Simulation summary

r2SCAN+D3(BJ)-ATM run on SrPdIn(10-10) (space group No. 189), thickness t = 6.5 Å finished: E_surf = 0.9 J/m2
HSE06 run on Al2Ga3NP4 (space group No. 5) finished: ΔHf = -0.6 eV/atom
GGA-PBEsol run on Nb2VSe4 (space group No. 12) (remark: not the ground state) finished: magnetic moment per atom = 0.3 μ_B/atom
HISS run on SrInAlTe4, (100) slab, film thickness ~12 Å, plane indexed on the ordered lattice, Se replacing the outermost Te atoms finished: theoretical bandgap = 2.2 eV
GGA-PBEsol run on Sc2CrSbO8 (space group No. 65), neutral interstitial Li, 24-atom supercell finished: net spin magnetisation per cell = 3 μB, largest local magnetic moment (spin contribution) = 1.294 μB
HSE06 run on Y2Ni2Si (space group No. 12) finished: DOS within ~0.4 eV of EF = 0.452 states/eV per atom
GGA-PBEsol run on MgBi2O6 (space group No. 136), N atom occupying an O lattice site (site 1 of 2), on 1 of 24 sublattice sites finished: substitution energy E_sub = 4.4 eV
SevenNet-0 (machine-learned potential) run on Ti3CoS6 (space group No. 148) finished: average volume per atom = 17 Å3/atom
GGA-PBEsol run on RhCo8 (space group No. 139) finished: DOS within ~0.2 eV of EF = 1.189 states/eV per atom, near-EF spin polarization = -56.34 %, arithmetic mean of the Voigt and Reuss shear moduli = 115.9 GPa, polycrystalline Young's modulus (Hill) = 299.3 GPa, C11 = 429.8 GPa, C12 = 102.7 GPa
vdW-DF2 run on Nb5WMn4 (space group P4/mmm), (101) surface, 12.0 Å film (remark: doubtful: it includes the strain energy of another functional's geometry) finished: E_surf = 2.3 J/m2
HISS run on Li4TeO5 (space group No. 2), N atom occupying an O lattice site (site 5 of 5), on 1 of 20 sublattice sites finished: theoretical maximum gap around the Fermi energy = 4.110 eV, theoretical electronic gap between occupied and empty levels = 4.110 eV, net spin magnetisation per cell = 1 μB, largest local magnetic moment (spin contribution) = 0.714 μB
HISS run on V3Mo(110) (space group No. 225), thickness t = 4.2 Å finished: DOS within ~0.2 eV of EF = 1.238 states/eV per atom
r2SCAN+D3(BJ) run on GaAl2Te3 (space group C2/m), Si substituting for Al (next to 1 Al and 3 Te), 1 in 12 finished: unit cell dimension a = 17.99 Å, lattice parameter b = 4.056 Å, c = 10.64 Å, average of the 4 shortest interatomic distances from the doping site = 2.560 Å, atomic volume change ΔΩ/Ω0 = -0.926 %
MS-B86bl run on CdGaAsS(11-20) (space group No. 160), thickness t = 4.0 Å finished: EA = 3.2 eV
PBEsol+DMFT run on Ta2Fe3Co (space group No. 166) finished: max. long-lived d moment (PM state) = 0.816 μB, maximum equal-time d-shell moment = 1.984 μB
r²SCAN run on AgCuGeSe3(010) (space group No. 9), thickness t = 18.1 Å finished: E_surf = 0.3 J/m2